{"formula": "reaction of SiH2(SiH3)-SiH3 (a silicon cluster model) with H3O⁺ in water that hydrolyzes the Si–Si bond", "case": "1 M etchant, +3 explicit H2O, direct reaction, no adduct formed", "xc": "r2SCAN-D4/SMD//B3LYP-D4", "remark": "this method missed its lab check; probably too high, as the hydronium must stay beside the bond", "Gibbs energy of the reactant complex relative to the separated reactants (25 °C) [kJ/mol]": 36.3, "Gibbs energy of the transition state relative to the separated reactants (Si-O forms, Si-Si breaks and 2 H transfers, 25 °C) [kJ/mol]": 168.4, "Gibbs energy of the product complex relative to the separated reactants (25 °C) [kJ/mol]": -12.6}
{"formula": "adsorbate-free Ir (111) facet", "case": "S atom (bonded to 3 Ir of the surface) of adsorbed atomic S, surface coverage 0.98 nm⁻²", "xc": "PBEsol ΔSCF on r2SCAN+rVV10 geometries", "remark": "not checked against measurements", "core-level S 2p3/2 binding-energy shift (relative to S bonded to 2 H in gaseous H2S, after adding the adsorbate-free surface's work function) [eV]": -2.38}
{"formula": "a-In–Ga–Zn–O with cation ratio In:Ga:Zn = 4:2:3", "case": "In atom (bonded to 5 O; to 4 O without the defect; 3.15 Å from the defect) at interstitial H (charge -1; as H on metal; nearest metals In at 1.8 Å, In at 2.2 Å, Zn at 2.4 Å, In at 2.5 Å and In at 3.1 Å)", "xc": "r2SCAN meta-GGA", "remark": "such values missed their lab check, which had only other elements; a learned potential made the glass; usually not the lowest form at this charge", "quadrupole coupling C_Q of ¹¹⁵In [MHz]": -242, "field-gradient asymmetry η": 0.66}
{"formula": "wurtzite-type AlN with lanthanum substituted on 25% of the cation sites", "case": "zero stress, one Al36La12N48 special quasirandom structure (SQS)", "xc": "DFT (PBEsol)", "remark": "not checked against measurements", "lattice constant a [Å]": 3.314, "lattice constant c [Å]": 5.271}